We ran PBEsol ΔSCF on r²SCAN+rVV10 geometries on a Co atom (in C11H10Co2O5; bonded to 5 C, and to Cu of the surface) of the adsorbed product of the step CCTBA → CO* + C11H10Co2O5* (CCTBA dissociates at its Co-C bond) on clean (111) surface of copper (adsorbed at a surface density of 1.14 × 10¹⁴ per cm²) (remark: not checked against measurements; the product may have lower forms; less sure for a transition metal in a compound) and found that its core-level Co 2p3/2 binding-energy shift (relative to Co bonded to 5 C and Co in gaseous CCTBA, after adding the adsorbate-free surface's work function) is -2.35 eV.
We ran r2SCAN meta-GGA on an O atom (bonded to 2 In and 1 Zn; 3.45 Å from the defect) at an O vacancy with one H 4.0 Å away (charge -1; as H on metal; the missing O was bonded to 2 In and 2 Zn; the metals nearest to the vacant site are In at 1.3 Å, In at 1.7 Å, In at 2.8 Å, Zn at 3.8 Å and Ga at 3.8 Å) in amorphous In-Ga-Zn oxide (In:Ga:Zn = 3:1:2) (remark: not checked against measurements; a learned potential made the glass; metals trap two of the electrons, and in HSE06 such forms are almost never as stable as charge +1; without the cell's charged background, about 0.2 eV higher per unit of positive charge; with the core hole its sign may differ) and found that its O 1s binding energy shift without final-state effects, relative to the O average in the defect-free film is -0.17 eV and its change in the atom's initial-state O 1s binding energy on introducing the defect is 0.10 eV.
When vacancy-mediated calcium diffusion in AlTi₂N (space group P6₃/mmc) (substitutional on the Al site, paired with V_Al) is calculated with RPBE on r²SCAN geometries (remark: the same calculation in r2SCAN missed its lab check), the E_a for diffusion at constant c_v is 0.52 eV.
We ran HSE06-D3(BJ)//r²SCAN+rVV10 on the reaction O-H* + Si2Cl6 → O-Si(SiCl3)Cl2* + HCl (first ligand exchange; SiCl3 = trichlorosilyl) on Si(100)-(2×1), with one OH and one H on each dimer, and every OH on the same side of the row (1.18 nm² cell) (remark: not checked against measurements) and found that its E_ads before reaction (negative = bound) is -0.74 eV, its reaction energy with reactants and products at infinite separation is -0.79 eV, its energy change on going from infinitely separated reactants to surface-bound products, before any desorb is -0.92 eV and its ΔE_des (gaseous product) is 0.13 eV.
When a rhenium substitutional on tungsten (ReW) in 2H-WSe₂ (space group P6₃/mmc) (2H polytype, at the measured lattice, charge -1, atom: W with 6 Se at 2.51 to 2.56 Å, 3.6 Å from the defect) is calculated with r²SCAN ΔSCF (remark: such values missed their lab check, which had only other elements), the change in tungsten 4f binding energy from its perfect-crystal value is -0.65 eV, the initial-state component of the tungsten 4f XPS chemical shift, referenced to the defect-free host is -0.54 eV and the final-state contribution to the W 4f core-level shift relative to the perfect crystal is -0.11 eV.
We ran r²SCAN ΔSCF on r²SCAN+rVV10 geometries on a C atom (in C2H5Zn; bonded to 3 H and C) of the adsorbed product of the step O-H* + ZnEt2 → O-ZnEt* + C2H6 on Al₂O₃ (amorphous, 7.2 surface OH per nm²) (adsorbed at a surface density of 0.90 × 10¹⁴ per cm²) (remark: its lab check passed, but had no case like this; one small patch, and a learned potential made the glass; the surface is metastable, as it has a lower form; the product may have lower forms) and found that its C 1s binding energy (referenced to the vacuum level of the adsorbate-free surface, calibrated to one measured line) is 290.07 eV.
We ran r²SCAN+rVV10 on the reaction O-H* + TiCl4 → O-TiCl3* + HCl (first ligand exchange) on monoclinic HfO₂(-111) bearing 2.3 terminal OH, 2.3 bridging OH and 2.3 H₂O per nm² (hydroxylated) (A_cell = 1.31 nm²) and found that its energy of the slab's highest occupied state with respect to vacuum prior to reaction is -6.56 eV and its vacuum-referenced LUMO level of the slab prior to the reaction is -1.74 eV.
We ran r²SCAN+rVV10//rev-vdW-DF2 on Al(CH₃)₃* → Al(CH₃)₂* + CH₃* on Rh(111) precovered with 6.0 Cl atoms/nm² (slab cell with a surface area of 1.01 nm²) (remark: the same calculation in rev-vdW-DF2 missed its lab check on clean surfaces' barriers; the layer rearranges into a higher form than its reference, and a lower one may exist; any barrier to entering the layer is left out; the slab's lower magnetic state isn't used) and found that its apparent activation energy relative to the gas-phase reactant is -1.80 eV.
When interfacial Ga at coincident Mo(001)/TiN(001) (solute replacing the most open Mo atom, one per 0.79 nm², 8:9 surface-cell coincidence, 45° rotation, strain on TiN -0.7% and -0.7%) is calculated with r2SCAN meta-GGA (remark: not checked against measurements; an idealized interface, with no sites tried inside the TiN), the segregation energy relative to a substitutional site in bulk Mo (negative = favorable segregation) is 0.71 eV.
When a tellurium substitutional on oxygen (TeO) in c-In₂O₃ (ground-state configuration in each charge state) is calculated with HSE06 hybrid DFT (remark: not checked against measurements), the formation energy change ΔE_form at the VBM for defect charge +2 and a -1.5% hydrostatic change in cell volume is 381 meV, the formation energy change ΔE_form at the VBM for defect charge +2 and a +1.5% hydrostatic change in cell volume is -375 meV, the formation energy relative to the unstrained crystal at -2% biaxial strain in the (001) plane, most stable orientation, defect charge +2, Fermi energy at the valence band edge is 305 meV, the formation energy relative to the unstrained crystal at +2% biaxial strain in the (001) plane, most stable orientation, defect charge +2, Fermi energy at the valence band edge is -625 meV, the E_form(ε = -1%) − E_form(ε = 0), uniaxial σ ∥ [110], q = +2, E_F = E_V, lowest-energy orientation is 26 meV and the E_form(ε = +1%) − E_form(ε = 0), uniaxial σ ∥ [110], q = +2, E_F = E_V, lowest-energy orientation is -145 meV.
We ran a mean-field microkinetic model on optB88-vdW//rev-vdW-DF2 (worse than guessing on published processes) on thermally activated atomic layer deposition of Mo₅Si₃ on the Si termination of Mo₅Si₃(110) by successive exposures to Mo[N(CH₃)₂]4, Si₂Cl₆ and then H₂ (doses: 10 Pa for 2 s then 100 Pa for 10 s then 100 Pa for 10 s, with 5 s purges) (remark: this model missed its lab check; growth from the precursor alone may be false; the model has no sink for the precursor's carbon, so any that stays limits growth; no growth of Mo5Si3, with solid C favoured; that may be false, as this functional puts deposition too far uphill) and found that its net GPC (Mo, 100 °C) is 0.00 atoms/nm² and its net GPC (Si, 100 °C) is 0.00 atoms/nm².
We ran HISS on O_i near the a-Al₂O₃/a-In₃GaZn₂O₈ interface (2.6 Å from interface 2 on the a-In₃GaZn₂O₈ side, q = +1: 1 O + 1 Zn neighbours, q = -2: 1 Ga + 1 In + 1 Zn neighbours) (remark: one site in one model; shallow levels aren't counted; its depth differs with its charge) and found that its stable charge state at the VBM of amorphous In₃GaZn₂O₈ is 1 e and its most stable charge state when E_F lies at the CBM of a-In₃GaZn₂O₈ is -2 e.
We ran HSE06 on r²SCAN geometries on rhombohedral InGaZnO₄ (R3m) with Pb substituting for 25% of the In (3.1×10²¹ dopants per cm³) (host crystal with unmixed Ga and Zn layers at its undoped r2SCAN lattice constants, regularly spaced neutral dopants, without spin-orbit effects) (remark: not checked against measurements; unreliable, as the coarse k-mesh may polarize the carriers falsely; its carriers are neither clearly free nor bound) and found that its total spin moment per impurity is 0.92 Bohr magnetons, its μ(Pb) is 0.33 Bohr magnetons and its moment carried by the atoms neighbouring lead is 0.59 Bohr magnetons.
We ran r²SCAN-D4//ωB97X-D3(BJ) on the gas-phase reaction Al(CH₃)₂(NH₂) + NH₃ → Al(CH₃)(NH₂)₂ + CH₄ and found that its ΔH_rxn at 298 K is -92.3 kJ mol⁻¹.
We ran a mean-field microkinetic model on optB88-vdW//rev-vdW-DF2 (worse than guessing on published processes) on thermal ALD of Mo on Mo(111) from MoO2(acac)2, then O2, then H2 (doses: 10 Pa for 2 s then 100 Pa for 10 s then 100 Pa for 10 s, with 5 s purges, acac: acetylacetonate) (remark: this model missed its lab check; the precursor already loosens a ligand as it lands; the model has no sink for the precursor's carbon, so any that stays limits growth; a real surface may go on oxidising; saturation is unsure, as dense layers rebuild the surface; no growth of Mo, with solid MoO2 favoured; that may be false, as this functional puts deposition too far uphill) and found that its net GPC (Mo, 100 °C) is 0.00 atoms/nm², its net GPC (Mo, 200 °C) is 0.00 atoms/nm², its net GPC (Mo, 300 °C) is 0.00 atoms/nm² and its net GPC (Mo, 400 °C) is 0.00 atoms/nm².
We ran RPBE on r²SCAN geometries on silicon hopping between interstitial positions in Nb₄N₃ (space group I4/mmm) (remark: not checked against measurements) and found that its in-plane migration barrier, (001) plane is 3.33 eV, its upper bound on the migration barrier for three-dimensional diffusion is 3.63 eV and its dissolution energy of Si at the rate-limiting saddle point (reference: bulk silicon) is 6.26 eV.
We ran LAK ΔSCF on r²SCAN geometries on an O atom (neighbours Ga at 1.80 Å (which has 4 O), Ga at 1.83 Å (5 O), Zn at 2.07 Å (4 O)) in amorphous gallium zinc oxide with an atomic Ga:Zn ratio of 5:1 (defect-free, melt-quenched sample 4) (remark: not checked against measurements; a learned potential made the glass) and found that its O 1s BE shift vs. mean O BE of the defect-free film is -0.15 eV.
We ran HSE06 on r²SCAN geometries on an O atom (bonded to 1 In, 2 Ga and 1 Zn; 3.79 Å from the defect) at interstitial H (charge -1; as a hydroxyl; nearest metals Ga at 2.2 Å, Zn at 2.4 Å, Zn at 2.5 Å, Ga at 2.5 Å and Zn at 2.6 Å) in amorphous In-Ga-Zn-O (In:Ga:Zn = 1:2:1) (remark: such values missed their lab check; a learned potential made the glass; metals trap two of the electrons, and in HSE06 such forms are almost never as stable as charge +1; includes a lasting rearrangement of the glass) and found that its C_Q(¹⁷O) is 3.10 MHz.
We ran r2SCAN meta-GGA on S impurity in the Σ7 (0001) twist GB of hcp Ru (replacing Ru at the most open boundary site, coverage of one solute atom per 1.33 nm²) (remark: this method missed its lab check) and found that its segregation energy relative to a substitutional site in bulk Ru (negative = favorable segregation) is -1.49 eV.
We ran BEEF-vdW on rescaled rev-vdW-DF2 geometries on the RuAl(110) slab with one Ta atom substituted at the Al site 2.1 Å below its Al/Ru-terminated surface (remark: the same calculation in rev-vdW-DF2 missed its lab check on pure metals) and found that its E_f(Ta_Al) with respect to solid Ta and Al is -0.45 eV and its segregation energy relative to the equivalent site 4.2 Å below the surface (negative if this site is favored) is -0.05 eV.
We ran ωB97M-V/SMD//B3LYP-D4 on the aqueous cleavage of the Si-Ge bond of Si(GeH3)(SiH3)(OH)-GeH3 (a cluster model of SiGe) by HF (3 further explicit waters, etchant at 1 mol/L, associative path) (remark: this method missed its lab check; ωB97M-V's barriers for Ge and SiGe are far above those from measured etch rates) and found that its electronic part (gas phase) of the Gibbs activation barrier at 25 °C is 61.2 kJ mol⁻¹, its continuum solvation contribution to the Gibbs energy of activation at 25 °C is -45.2 kJ mol⁻¹, its ΔZPE term of the free-energy barrier ΔG‡ at 25 °C is 4.4 kJ mol⁻¹, its thermal enthalpy contribution to the Gibbs free energy of activation at 25 °C is -0.1 kJ mol⁻¹ and its −TΔ‡S (25 °C) is 51.7 kJ mol⁻¹.
When an adatom of In on free-standing monolayer 1T-PtS2 is calculated with r²SCAN+rVV10 with spin–orbit coupling (remark: such values missed their lab check), the trap level E_t − E_v (1+/0) is 1.38 eV, the trap depth E_c − E_t (1+/0) is 0.64 eV and the position of the +1/0 defect transition level relative to E_vac is -5.22 eV.
We ran rev-vdW-DF2 on Nb3 cluster adsorbed on monolayer MoSe₂ (unreacted adsorbed state) (remark: the same calculation in r2SCAN+rVV10 missed its lab check; the program warned about an electronic state; the heaped form may be barely stable, or a saddle) and found that its relative energy of the upright or heaped isomer with respect to the flat-lying isomer is 1.24 eV.
When W replacing Ti at the Si-terminated 3C-SiC(111)/C54 TiSi₂(001) coincidence interface (substituting on the most compressed Ti site, one solute atom per 0.59 nm², matched at 3:7 surface cells, rotated by 10.7°, SiC strained by 1.6% and 1%, with a the shortest axis and c the longest) is calculated with r2SCAN meta-GGA (remark: not checked against measurements; an idealized interface, with no sites tried inside the SiC), the segregation energy relative to a substitutional site in bulk TiSi₂ (negative = favorable segregation) is 0.33 eV.